DFT results

Si dangling bond (backed by two O and one Si) with added CH3 near the interface of SiO2 on Si(110), distance from interface 1 into the amorphous SiO$_2$: 1.4 Å
functional: HISS
remark: one site in one model; the site was built around H, so may be tight; a lower structure may be missing; not checked against measurements
passivation reaction energy (negative if exothermic) exchanging atoms with graphite and H2 molecules (Fermi level at mid-gap of Si): -2.21 eV
defect passivation energy with CH$_4$ as the reactant and 1/2 H$_2$ as the byproduct (Fermi energy at the center of the silicon bandgap, negative if exothermic): -0.76 eV